First-principles data

YRh$_2$/6H-SiC (000-1) stack by r²SCAN with HSE06 band edges (remark: this method failed its lab check) => n-type SBH 1.11 eV, p-type SBH 1.80 eV
rhodium germanide/AlGaAs$_2$ (110) stack by r²SCAN with HSE06 band edges (remark: this method failed a lab check: a barrier's change between two contacts on one III–V crystal; this method failed a lab check: a barrier's change between two nitrides or other such compounds on Si or Ge) => n-type SBH 0.84 eV, p-type SBH 0.90 eV
C$_{49}$-TiSi$_2$/InAlP$_2$ (001) stack by r²SCAN with HSE06 band edges (remark: this method failed a lab check: a barrier's change between two contacts on one III–V crystal; this method failed a lab check: a barrier's change between two nitrides or other such compounds on Si or Ge) => n-type SBH 1.27 eV, p-type SBH 0.96 eV
Bi on InGaP2(001) by r²SCAN with HSE06 band edges (remark: this method failed a lab check: a barrier's change between two contacts on one III–V crystal; this method failed a lab check: a barrier's change between two nitrides or other such compounds on Si or Ge) => n-type SBH 0.81 eV, p-type SBH 0.92 eV
rhodium silicide/zinc telluride (001) stack by r²SCAN with HSE06 band edges (remark: this method failed a lab check: a barrier's change between two contacts on one III–V crystal; this method failed a lab check: a barrier's change between two nitrides or other such compounds on Si or Ge) => n-type SBH 1.42 eV, p-type SBH 0.54 eV
TaIr/InGaP$_2$ (001) stack by r²SCAN with HSE06 band edges (remark: this method failed its lab check) => n-type SBH 0.64 eV, p-type SBH 1.09 eV
Fm-3m NdTe(100) on R-3m BaGeF6(10-10) by r²SCAN+rVV10 with HSE06 band edges (remark: this method failed a lab check: a barrier's change between two metals on one substrate; 4f levels left out) => n-type SBH 0.42 eV, p-type SBH 8.13 eV
nickel (111) bonded to polar orthorhombic hafnia-type zirconia (210) by r²SCAN+rVV10 with HSE06 band edges => n-type SBH 2.10 eV; vs experiment: Ni on ZrO2: Schottky barrier for electrons 3.2 eV (ALD film on (100) Si, internal photoemission)
W in place of Ti at the interface of C54-TiSi2(010) on Si(001), 1.35×10¹⁴ per cm² by HSE06 (remark: an idealized interface; the same calculation in r2SCAN failed its lab check) => n-type Schottky barrier Φ$_{Bn}$ 0.42 eV, p-type Schottky barrier height 0.73 eV
Pmmn Cu3Al(001) on Pna21 LiB3O5(210) by r²SCAN+rVV10 with HSE06 band edges (remark: this method failed a lab check: a barrier's change between two metals on one substrate) => n-type SBH 2.89 eV, p-type SBH 5.52 eV
monolayer antimonene on PtTe by r²SCAN+rVV10 with HSE06 band edges (remark: this method failed a lab check: a barrier's change between two contacts, against spectra) => n-type SBH 1.094 eV, p-type SBH 0.376 eV
B$_{0.5}$Be$_{0.5}$O$_{0.91}$N$_{0.23}$ on a 4H-SiC substrate by r²SCAN with hybrid band edges (remark: a learned potential made the glass; this method failed a lab check: barrier for electrons) => electron barrier height 2.316 eV
ruthenium/cadmium selenide (10-10) stack by r²SCAN with HSE06 band edges (remark: this method failed a lab check: a barrier's change between two contacts on one III–V crystal; this method failed a lab check: a barrier's change between two nitrides or other such compounds on Si or Ge) => n-type SBH -0.27 eV, p-type SBH 1.69 eV
BeN$_{0.26}$O$_{0.61}$ on an InGaSb$_2$ substrate by r²SCAN with hybrid band edges (remark: a learned potential made the glass; this method failed its lab check) => electron barrier height 3.756 eV, hole barrier height 2.709 eV
Y$_{0.8}$Ga$_{0.2}$O$_{1.5}$ on a 1L molybdenum disulfide substrate by r²SCAN with hybrid band edges (remark: a learned potential made the glass; this method failed its lab check) => electron barrier height 3.084 eV, hole barrier height 0.362 eV
copper dialuminide/germanium (001) stack by r²SCAN with HSE06 band edges (remark: this method failed its lab check) => n-type SBH 0.56 eV, p-type SBH 0.10 eV
Au(001) on YTaO4(010) (M′-fergusonite structure) by r²SCAN+rVV10 with HSE06 band edges => n-type SBH 1.74 eV
NbRh3 on ZnS(110) by r²SCAN with HSE06 band edges (remark: this method failed its lab check) => n-type SBH 1.30 eV, p-type SBH 2.06 eV
Au$_3$In/6H-SiC (0001) stack by r²SCAN with HSE06 band edges (remark: this method failed its lab check) => n-type SBH 1.36 eV, p-type SBH 1.55 eV
PtGa$_2$/indium arsenide (110) stack by r²SCAN with HSE06 band edges (remark: this method failed a lab check: a barrier's change between two contacts on one III–V crystal; this method failed a lab check: a barrier's change between two nitrides or other such compounds on Si or Ge) => n-type SBH -0.34 eV, p-type SBH 0.59 eV
Er$_3$Si$_5$/silicon (110) stack, with Ti segregation by r²SCAN with HSE06 band edges (remark: this method failed its lab check; 4f levels left out) => n-type SBH 0.59 eV, p-type SBH 0.53 eV
Fm-3m platinum (100)/C2/m alumina (100) Schottky contact by r²SCAN+rVV10 with HSE06 band edges (remark: this method failed a lab check: a barrier's change between two metals on one substrate) => n-type SBH 3.07 eV, p-type SBH 3.57 eV
P6/mmm SrPd5(10-10) on F-43m GaN(110) by r²SCAN+rVV10 with HSE06 band edges (remark: this method failed a lab check: a barrier's change between two metals on one substrate) => n-type SBH 1.41 eV, p-type SBH 1.59 eV
tungsten (110) bonded to thorium dioxide (110) by r²SCAN+rVV10 with HSE06 band edges => n-type SBH 2.15 eV